Task: estimate the DFT-PBEsol result for Ti4N3 (Cmmm).
Answer: logarithmic mean energy of the phonons that couple 35.8 meV, London penetration depth without defects 57 nm, coherence length without defects 511 nm, spread of the superconducting gap over the Fermi surface 92 % and product of λ and the phonons' mean square energy 839 meV²

Task: estimate the DFT (r2SCAN) result for δ′-LiAl3 (Pm-3m) (spin-orbit: if heavy).
Answer: logarithmic mean energy of the phonons that couple 27.0 meV, London penetration depth without defects in r2SCAN, with any correction for spin-orbit coupling 26 nm, coherence length without defects in r2SCAN, with any correction for spin-orbit coupling 4294 nm and product of λ and the phonons' mean square energy in r2SCAN, with any correction for spin-orbit coupling 343 meV²

Task: estimate the DFT-PBEsol result for lanthanum disilicide (P6/mmm, hexagonal).
Answer: logarithmic mean energy of the phonons that couple 17.5 meV, London penetration depth without defects 45 nm, coherence length without defects 40 nm, spread of the superconducting gap over the Fermi surface 21 % and product of λ and the phonons' mean square energy 580 meV²

Task: estimate the DFT (r2SCAN) result for ScZrTc4 (F-43m) (spin-orbit: if heavy).
Answer: logarithmic mean energy of the phonons that couple 13.1 meV, London penetration depth without defects in r2SCAN, with any correction for spin-orbit coupling 60 nm, coherence length without defects in r2SCAN, with any correction for spin-orbit coupling 8 nm, spread of the superconducting gap over the Fermi surface in r2SCAN, with any correction for spin-orbit coupling 27 % and product of λ and the phonons' mean square energy in r2SCAN, with any correction for spin-orbit coupling 439 meV²

Task: estimate the DFT-PBEsol result for the yttrium zirconium nitride YZr2N3 (I4/mmm, tetragonal).
Answer: logarithmic mean energy of the phonons that couple 32.1 meV, London penetration depth without defects 39 nm, coherence length without defects 150 nm, spread of the superconducting gap over the Fermi surface 34 % and product of λ and the phonons' mean square energy 937 meV²

Task: estimate the DFT (r2SCAN) result for the copper ruthenium selenide CuRuSe4 (P21/c, monoclinic) (spin-orbit: if heavy).
Answer: logarithmic mean energy of the phonons that couple 17.0 meV and product of λ and the phonons' mean square energy in r2SCAN, with any correction for spin-orbit coupling 109 meV²

Q: What does DFT-PBEsol give for BaPb intermetallic (Cmcm, orthorhombic)?
A: The logarithmic mean energy of the phonons that couple is 6.7 meV and the product of λ and the phonons' mean square energy is 14 meV².

Q: What does DFT-PBEsol give for the scandium titanium nitride ScTi4N5 (I4/m, tetragonal)?
A: The logarithmic mean energy of the phonons that couple is 37.0 meV, the London penetration depth without defects is 39 nm, the coherence length without defects is 76 nm, the spread of the superconducting gap over the Fermi surface is 42 % and the product of λ and the phonons' mean square energy is 1235 meV².

Q: What does DFT (r2SCAN) give for LiAl (Pmma) (spin-orbit: if heavy)?
A: The logarithmic mean energy of the phonons that couple is 25.4 meV and the product of λ and the phonons' mean square energy in r2SCAN, with any correction for spin-orbit coupling is 242 meV².

Q: What does DFT (r2SCAN) give for the titanium aluminum boride TiAlB4 (P6/mmm, hexagonal)?
A: The logarithmic mean energy of the phonons that couple is 48.3 meV, the London penetration depth without defects in r2SCAN is 43 nm, the coherence length without defects in r2SCAN is 1425 nm and the product of λ and the phonons' mean square energy in r2SCAN is 1260 meV².

Q: What does DFT-PBEsol give for the lithium palladium hydride LiPdH2 (I41/amd, tetragonal)?
A: The logarithmic mean energy of the phonons that couple is 53.9 meV, the London penetration depth without defects is 43 nm, the coherence length without defects is 1253 nm and the product of λ and the phonons' mean square energy is 2292 meV².

Task: estimate the DFT-PBEsol result for the molybdenum silicide Mo7Si (Pm-3, cubic).
Answer: logarithmic mean energy of the phonons that couple 20.6 meV, London penetration depth without defects 63 nm, coherence length without defects 23 nm, spread of the superconducting gap over the Fermi surface 34 % and product of λ and the phonons' mean square energy 445 meV²